Simulation summary

Compound; Symmetry; Case; Theory; Remark; Result
InMoO4F; #12; Ta_{Mo}, substitution level 1/4; TASK; -; "total spin moment ms of the cell 1.006 Bohr magnetons; maximum spin magnetic moment on a single atom 0.643 Bohr magnetons"
LaAgSeTe; #14; S_{Te}, substitution level 1/8; mBEEF; doubtful: it includes the strain energy of another functional's geometry; substitution energy E_sub -0.3 eV
Nb2Ni2GeSi; #99; Mo_{Nb} (next to 4 Ge, 4 Nb, 4 Ni and 1 Si), substitution level 1/8; HSE; -; substitution energy E_sub 0.8 eV
CsScMnBr6 (11-20); #149; film thickness 6.8 Å; GGA-PBEsol; -; net magnetic moment μ 0.6 μB/atom
Pd7Cu4In; #2; -; r2SCAN+SOC; -; DOS within ~0.4 eV of EF 0.523 states/eV per atom
Cu7Al3; #12; -; HISS; -; calculated VBM–CBM gap 0.0 eV
Sr4Au2N (100); #139; film thickness 10.1 Å; HSE; -; WF 2.4 eV
Y3Ru2Zn; P4/mmm; (110) surface, 9.6 Å film; GGA-PBEsol; -; surface energy 1.5 J m-2